Simulation summary

Crystal, Space group, Case, Method, Remark, Result, measured
tetragonal triuranium silicide (U₃Si), "I4/mmm, #139", element: U, "r2SCAN, harmonic", -, "min. optical phonon freq. at Γ (DFT-r2SCAN, neg. if imag.) 42 cm⁻¹; r2SCAN maximum zone-center phonon frequency without the nonanalytic correction 298 cm⁻¹; min. cell-doubling phonon freq. (r2SCAN, imaginary as negative) 58 cm⁻¹; r²SCAN minimum phonon frequency (negative if imaginary, otherwise set to 0) 0 cm⁻¹; ω_max (r2SCAN) 298 cm⁻¹; centre of gravity of the r²SCAN vibrational density of states 140 cm⁻¹", -
tetragonal AlGa₃Li₄Ge₄, "I4̄2m, #121", -, DFT (r2SCAN), -, total magnetic moment per atom 0.00 μB per atom, -
triclinic B₃NO₆, "P1, #1", -, hybrid DFT (HSE06), -, calculated VBM–CBM gap 3.03 eV, -
monoclinic SnSrO, "C2/m, #12", -, "PET-MAD, harmonic, on a structure that the potential relaxed and DFT didn't", -, "wavenumber of the lowest-lying q = 0 optical phonon computed with an ML potential (negative for an unstable mode) 11 cm⁻¹; highest Γ-point phonon frequency without LO-TO splitting (machine-learning potential) 423 cm⁻¹; MLIP-predicted frequency of the softest cell-doubling mode (negative for an unstable mode) 6 cm⁻¹; most negative phonon frequency (MLIP, 0 if no imaginary modes) 0 cm⁻¹; upper limit of the phonon spectrum predicted by an ML potential 471 cm⁻¹; average vibrational frequency calculated with a machine-learned force field 186 cm⁻¹", -
cubic Cu₆PdCo, "Fm3̄m, #225", (110) surface plane, DFT (r2SCAN), -, surface energy 1.94 J m-2, -
monoclinic RuCoBO₅, "C2/c, #15", -, r2SCAN+U, -, total magnetic moment per atom 0.00 μB per atom, -
orthorhombic molybdenum triselenide (MoSe₃), "Immm, #71", -, r2SCAN+rVV10, -, total magnetic moment per atom 0.00 μB per atom, -
Li2CrSi4O10, P-1, -, r2SCAN+U+rVV10, -, mean atomic volume 11.4 Å³ per atom, -
cubic Mn₃O₄H₂, "I2₁3, #199", -, r2SCAN+U, -, mean atomic volume 11.9 Å³ per atom, -
rhombohedral Be₈Co₂MgSi, "R3m, #160", -, DFT (r2SCAN), -, mean atomic volume 8.8 Å³ per atom, -
tetragonal lithium nickel oxide (LiNiO₂), "I4₁/a, #88", -, r2SCAN+U, -, density ρ 4.84 g/cc; formation energy ΔEcp relative to the most competing phases 4 meV/atom, "LiNiO2 (layered, R-3m): density = 4.8 g/cm³ (theoretical (crystallographic) density)"
trigonal GaZn₂Sc, "P3, #143", no spin, DFT (r2SCAN), -, mean atomic volume 16.9 Å³ per atom, -
rhombohedral Fe₄Pb₃O₉, "R3̄, #148", (0001) surface plane, r2SCAN+U, -, surface energy 0.91 J m-2, -
trigonal HfFeMnN₃, "P3m1, #156", -, DFT (r2SCAN), -, mean atomic volume 12.0 Å³ per atom, -
orthorhombic IrFe₃Ba₂As₄, "Ibam, #72", -, "r2SCAN+DMFT at 600 K with a fixed double counting, paramagnetic", -, paramagnetic DMFT band gap 0.0 eV; max. local √⟨m_z²⟩ (DMFT) 2.23 μB; maximum persistent local magnetic moment along one axis in the paramagnetic state (DMFT) 1.37 μB, -
tetragonal ZnHgS₂, "I4̄2d, #122", (110) surface plane, r2SCAN+rVV10, -, surface energy 0.52 J m-2, -
hexagonal Ni₄Ca₃, "P6̄m2, #187", -, DFT (r2SCAN), -, density ρ 4.19 g/cc; formation energy ΔEcp relative to the most competing phases 83 meV/atom; cohesive energy 3.59 eV atom⁻¹; density of states at the Fermi level 0.90 per eV per atom, -
monoclinic Ga₂Be₄Ge₃SiN₁₀, "P2₁, #4", (101̄) surface plane, DFT (r2SCAN), -, surface energy 1.59 J m-2, -
trigonal Ti₂CoTe₅, "P3̄m1, #164", -, r2SCAN+rVV10, -, E_f -0.64 eV atom⁻¹, -
rhombohedral FeLiS₂, "R3m, #160", -, DFT (r2SCAN), -, largest local moment 3.46 μB; magnetization 0.00 T; energy of the lowest non-ferromagnetic order relative to the ferromagnetic state -250.3 meV per magnetic atom, -
triclinic Ga₇C, "P1, #1", -, DFT (r2SCAN), -, mean atomic volume 18.5 Å³ per atom, -
tetragonal Au₂Fe, "I4/mmm, #139", -, DFT (r2SCAN), -, bulk modulus B 148 GPa, -
rhombohedral Sc₂Te₂S, "R3̄m, #166", -, r2SCAN+rVV10, -, E_f -1.60 eV atom⁻¹, -
orthorhombic AuPtDy, "Pnma, #62", -, DFT (r2SCAN), 4f levels left out, calculated VBM–CBM gap 0.00 eV, -